Q: What does GGA-PBEsol give for hexagonal GaTi2N (P63/mmc) (+0.75% uniaxial deformation along [0001])?
A: The average volume per atom is 13 Å³/atom.